Calculated properties

When the reaction Mg-O-H* + ZnEt2 → Mg-O-ZnEt* + C2H6 (next cycle's ligand exchange; following O-H* + MgCp2 → O-Mg(C5H5)* + CpH and then O-Mg(C5H5)* + H2O → O-Mg(OH)* + CpH; the grafted Mg is bonded to two O and one OH of the surface) on (101)-oriented alpha-cristobalite SiO2 with a silanol number of 4.9 OH/nm2 (all single silanols) (1.63 nm² cell) is calculated with HSE06-D3(BJ)//r2SCAN+rVV10 (remark: not checked against measurements; includes a rearrangement of the surface; other bonds change too; the starting surface has a lower form), the reactant adsorption energy (negative if bound) is -1.08 eV.